DFT (LDA) gives a film with its surfaces parallel to the (100) planes of Ba₂As (around 10 angstroms thick, outermost barium swapped out for lanthanum) a work function φ of 2.4 eV.
r2SCAN+SOC gives molybdenum incorporated on the hafnium sublattice in Hf₂S in P3̄m1, No. 164 (1 out of 18) a D(E) averaged from about 0.4 eV below to about 0.4 eV above E_F of 0.396 states/eV per atom.
optB86b-vdW predicts that LiLuSeS in P1, No. 1 (remark: doubtful: it includes the strain energy of another functional's geometry) has an E_f of -1.8 eV per atom.
DFT (LDA) predicts that KLiS in P4/nmm, No. 129 has a calculated E_g (direct) of 2.691 eV.
MACE-MPA-0 (machine-learned potential) predicts that In₃Al₄P₂As₅ in Cm, No. 8 has a bulk modulus B of 70 GPa.
DFT (PBEsol) predicts that the neutral helium interstitial in TlSe-type In₀.₅Ga₀.₅Se (relative to the pure elements, supercell of 32 atoms) has a formation energy of 0.9 eV.
DFT (PBEsol) predicts that Ir(112̄0) surface in R3̄m, No. 166 (t_film = 10.8 Å) has a calculated band gap of 0.0 eV. Experiment gives bulk Ir (fcc, Fm-3m) a band gap of 0 eV (a metal, no gap).
DFT (LDA) predicts that Hf₄NbVGe₄ in P4/m, No. 83 has a D(E) averaged from about 0.4 eV below to about 0.4 eV above E_F of 0.577 states/eV per atom.
hybrid DFT (HSE06) gives a neutral fluorine monovacancy (1-fold site) in Pb₇F₁₂Cl₂ in P6̄, No. 174 (42-site supercell) a largest displacement of a host atom of 0.465 angstrom.
DFT (LDA) predicts that rhombohedral MoS₂ has a calculated largest energy gap near the Fermi level of 0.828 eV and a calculated HOMO-LUMO gap of 0.828 eV.
r2SCAN+rVV10 gives Mg4SnSiO8 in C2/m a calculated largest energy gap near the Fermi level of 3.872 eV and a calculated HOMO-LUMO gap of 3.872 eV.
DFT (r2SCAN) gives Co₆BSn₂(111) surface in Fm3̄m, No. 225 (t_film = 4.3 Å) (remark: doubtful) a D(E) averaged from about 0.2 eV below to about 0.2 eV above E_F of 0.510 states/eV per atom, a spin polarisation near the Fermi level of -12.49 % and a highest spin magnetic moment among all atomic sites of 1.649 μ_B.